| compound | space group | theory | result |
|---|---|---|---|
| Sr₃NiO₅ | Immm | r2SCAN+U | mass density 5.37 g/cm3; decomposition energy ΔE_d (compound minus competing phases) 70 meV per atom; D(E_F) 0.23 per eV per atom |
| GeN | P2₁/m | r²SCAN | mass density 5.26 g/cm3; decomposition energy ΔE_d (compound minus competing phases) 73 meV per atom; crystal binding energy relative to isolated atoms 4.40 eV/atom; D(E_F) 0.06 per eV per atom |
| SrTa₃O₄ | Amm2 | r²SCAN | mass density 10.13 g/cm3; decomposition energy ΔE_d (compound minus competing phases) 96 meV per atom; crystal binding energy relative to isolated atoms 7.11 eV/atom; D(E_F) 0.38 per eV per atom |
| Y₃ScP₄ | R-3m | r²SCAN | mass density 4.13 g/cm3; decomposition energy ΔE_d (compound minus competing phases) 16 meV per atom; crystal binding energy relative to isolated atoms 5.55 eV/atom; D(E_F) 0.08 per eV per atom |